Within r²SCAN, barium sulfate (Cmcm, No. 63) is found to have a CBM effective mass of 0.51 mₑ.
ordered Mg$_{0.8}$Zn$_{0.2}$Se (R$\bar{3}$m, No. 166) was studied in MACE-MPA-0 (machine-learned potential), where its lowest zone-center optical phonon frequency (negative if imaginary) equals 45.28 1/cm.
LaY$_3$Se$_8$ (Cm, No. 8) was studied in r²SCAN, where its formation energy from the elements equals -1.8 eV per atom.
Within CHGNet 0.3.0 (machine-learned potential), Pt$_8$NiPd (P4/m, No. 83) (-0.8% (001) biaxial strain) is found to have a lowest zone-center optical phonon frequency (negative if imaginary) of 52.15 1/cm.
YNi$_2$Al (P6$_3$/mmc, No. 194) was studied in r²SCAN, where its ρ$_{ph}$(300 K) in the ab plane equals 11.88 μΩ·cm, its c-axis resistivity due to electron-phonon scattering at room temperature equals 22.31 μΩ·cm, its e-ph coupling constant equals 0.320 and its conduction-electron mean free path at room temperature equals 7.958 nm.
InN (F-43m) (+2.4% biaxial strain in the (001) plane) was studied in GGA-PBEsol, where its lowest zone-center optical phonon frequency (negative if imaginary) equals 423.5 1/cm, its average κ$_L$ at room temperature equals 108.6 W/(m·K), its lattice thermal conductivity perpendicular to the c axis at room temperature equals 110.7 W/(m·K), its lattice thermal conductivity in the c direction at room temperature equals 104.5 W/(m·K) and its isotropic average of the lattice thermal conductivity tensor at room temperature in the absence of isotopic disorder equals 110.0 W/(m·K). When unstrained InN (P63mc) is measured, the thermal conductivity is 1.2 W/(cm K), or 120 W/(m K). When unstrained InN (wurtzite, P63mc) is measured, the thermal conductivity is 1 W/(cm K) (300 K).
Within DFT-LDA, ordered PbSe$_{1.5}$S$_{0.5}$ (Fmm2, No. 42) is found to have a V/N of 25 Å3/atom.
Within r²SCAN, CdIn2SnO6 (R3) (+3% uniaxial strain along [1-100]) is found to have a V/N of 13 Å3/atom.
SrNi$_2$Si$_2$N (I4/mmm, No. 139) (+2% strain applied along the [100] axis) was studied in GGA-PBEsol, where its lowest zone-center optical phonon frequency (negative if imaginary) equals 131.4 1/cm.
delafossite silver indium oxide (R$\bar{3}$m, No. 166) (-1% strain applied along the [11$\bar{2}$0] axis) was studied in WC, where its lowest zone-center optical phonon frequency (negative if imaginary) equals 73.04 1/cm.
Au$_3$TaSe$_2$Te$_2$ (Cmm2, No. 35) was studied in r²SCAN, where its v$_t$ (polycrystal) equals 1.419 km s⁻¹ and its Debye temperature (elastic) equals 152.2 K.
Nb$_5$Mo (Cmmm, No. 65) (-1.2% strain applied along the [010] axis) was studied in HSE (remark: doubtful: differences from other cells or methods may come from unequal k-meshes, smearings or other settings; without LO-TO splitting), where its highest Γ-point phonon frequency equals 246 1/cm.
Within rVV10, InS$_3$ (P1, No. 1) is found to have a bulk elastic modulus of 22 GPa.
NaAg$_2$AlF$_6$ (Fm$\bar{3}$m, No. 225) was studied in HSE, where its calculated lowest direct bandgap equals 4.789 eV.
cobalt carbodiimide (R$\bar{3}$m, No. 166) was studied in GGA-PBEsol, where its density of states N(E) averaged over approximately E$_F$ ± 0.4 eV equals 0.494 states/eV per atom and its highest phonon frequency at q = 0 for the cell used in the calculation equals 1907 1/cm.
Within r2SCANh, Li2ZnPbO4 (I-42m) (on the lattice of Li2CdPbO4) is found to have a calculated band gap E$_g$ of 1.6 eV.